Calculated properties

Ca3Ag3P2As (P-6), -3% uniaxial strain along [1-100], other dimensions held by PBEsol → mean distance to the closest neighbouring atom 2.692 Å, min. Ag–1NN distance 2.570 Å, longest Ag–neighbour distance in the first coordination sphere 3.313 Å
Mo2WN3 (P6_3/mmc), -2.4% biaxial strain in the (0001) plane, other dimensions held by PBEsol → mean distance to the closest neighbouring atom 2.131 Å, min. W–1NN distance 2.135 Å, longest W–neighbour distance in the first coordination sphere 2.135 Å
AgGaHf2O6 (P4/mmm), on the lattice of AgGaTi2O6 by PBEsol → mean distance to the closest neighbouring atom 2.048 Å, average distance from the Hf site to its 6 nearest neighbors 1.938 Å
Ge3Si3N8 (Imm2), +3% biaxial strain in the (001) plane, other dimensions held by LDA → mean distance to the closest neighbouring atom 1.875 Å, min. Ge–1NN distance 1.879 Å, longest Ge–neighbour distance in the first coordination sphere 2.015 Å
Cr3Mo (Cmmm), +3% uniaxial strain along [010], other dimensions held by PBEsol → mean distance to the closest neighbouring atom 2.448 Å, min. Cr–1NN distance 2.401 Å, longest Cr–neighbour distance in the first coordination sphere 3.034 Å
Hf4Ni3P8 (P-4m2), on the lattice of Ti4Ni3P8 by PBE → mean distance to the closest neighbouring atom 2.380 Å, mean first-shell distance at the Hf site 2.694 Å
TiO2 (Pnma), -4.5% biaxial strain in the (001) plane, other dimensions held by PBEsol → mean distance to the closest neighbouring atom 1.811 Å, min. Ti–1NN distance 1.765 Å, longest Ti–neighbour distance in the first coordination sphere 1.999 Å
In2GaAl2As5 (Imm2), on the lattice of In2GaAl2Sb5 by PBEsol → mean distance to the closest neighbouring atom 2.680 Å, average distance from the As site to its 4 nearest neighbors 2.727 Å